Calculated properties

| Formula | Symmetry | Case | Functional | Calculated lowest direct bandgap [eV] |
|---|---|---|---|---|
| S5SeSn3 | No. 157 | +1.5% biaxial strain in the (0001) plane, other dimensions held | TASK | 2.146 |
| CsO3RbSn2 | No. 166 | - | WC | 1.091 |
| B3N2As | R32 | on the lattice of B3N2P | DFT-HSE06 | 2.517 |
| GeO8Si2Sn | No. 12 | - | B1WC | 4.386 |